1. InSb(110) surface, t_film = 9.2 Å: PBEsol electron affinity (EA) 3.88 eV [experimental value: electron affinity = 4.59 eV (single crystal, (110) face, photoelectric threshold minus gap)]
2. baddeleyite-type TiO2(001) surface (P21/c, No. 14), t_film = 9.9 Å: HSE06 electron affinity (EA) 4.34 eV [experimental value: TiO2 (rutile, P42/mnm): electron affinity = 3.9 eV (approximate)]
3. trigonal MgZnO2(11-20) surface (P3m1, No. 156), t_film = 8.2 Å: HSE06 electron affinity (EA) 3.09 eV
4. 2H-WTe2 (P63/mmc, No. 194), sheet, 3-layer slab: HSE06@PBE electron affinity (EA) 3.36 eV
5. trigonal AlGa2As3(11-20) surface (P3m1, No. 156), t_film = 8.0 Å: LDA electron affinity (EA) 4.10 eV
6. orthorhombic VOCl (Pmmn, No. 59), sheet, 2-layer slab: r2SCAN electron affinity (EA) 5.43 eV
7. sanmartinite (ZnWO4), (010) face, t_film = 11.4 Å: PBEsol electron affinity (EA) 4.20 eV
8. monoclinic Mg4Zn3O7(001) surface (C2/m, No. 12), t_film = 13.4 Å: PBE electron affinity (EA) 3.74 eV
9. tetragonal ScGaAlN3(110) surface (I4mm, No. 107), t_film = 8.6 Å: SCAN electron affinity (EA) 2.37 eV
10. ScBiSb2Te6, sheet: r2SCAN (remark: doubtful) electron affinity (EA) 4.51 eV
11. RbCd4As3 (R-3m), (11-20) surface, 4.5 Å film: PBEsol electron affinity (EA) 3.05 eV
12. rhombohedral CuZnSTe(11-20) surface (R3m, No. 160), t_film = 7.6 Å: PBEsol electron affinity (EA) 4.96 eV
13. galena (PbS), (001) face, t_film = 14.6 Å: HSE06@PBE electron affinity (EA) 3.33 eV [experimental value: PbS (Fm-3m): electron affinity = 4.6 eV (300 K)]
14. rock-salt BaTe(110) surface (Fm-3m, No. 225), t_film = 9.8 Å: PBEsol electron affinity (EA) 2.58 eV [experimental value: BaTe (cubic, Fm-3m): electron affinity = 1.43 eV (298 K)]
15. orthorhombic SnGeSe2 (Pmc21, No. 26), sheet, 3-layer slab: HSE06@PBE (remark: doubtful) electron affinity (EA) 4.14 eV
16. HfSiO4 (F-43m), (110) surface, 11.7 Å film: HSE06@PBE electron affinity (EA) 4.25 eV
17. triclinic VAsO5 (P-1, No. 2), sheet, 2-layer slab: PBE+D3(BJ) electron affinity (EA) 7.18 eV
18. orthorhombic SnGeSi(100) surface (Imm2, No. 44), 8.2 Å film with H-terminated surfaces: PBEsol electron affinity (EA) 3.59 eV
19. trigonal Ga3PAsSb(11-20) surface (P3m1, No. 156), t_film = 8.1 Å: PBE electron affinity (EA) 3.98 eV
20. HfTiO4 (P21), (001) surface, 10.2 Å film: PBE electron affinity (EA) 1.14 eV
21. CdI2-type MgBr2, sheet, 3-layer slab: PBE+D3(BJ) electron affinity (EA) 2.69 eV
22. rhombohedral Zn2SSe(11-20) surface (R3m, No. 160), t_film = 3.9 Å: PBEsol electron affinity (EA) 3.30 eV
23. zinc-blende InN(110) surface, t_film = 14.3 Å: r2SCAN+rVV10 electron affinity (EA) 4.99 eV [experimental value: InN (P63mc): electron affinity = 5.8 eV]
24. Cs2ZrI6 (Fm-3m), (111) surface, 13.3 Å film: TPSS electron affinity (EA) 3.69 eV